First-principles data

According to optB88-vdW, Fe2CoPtNi2 (P4mm) has a DOS within ~0.2 eV of EF of 0.987 states/eV per atom, a spin polarization around the Fermi energy of -61.41 % and a largest single-site spin moment (m_max) of 2.662 μ_B.
According to r²SCAN, ordered Mg0.25Zn0.75S0.5Te0.5 (Pm) has a theoretical band-gap energy of 1.21 eV.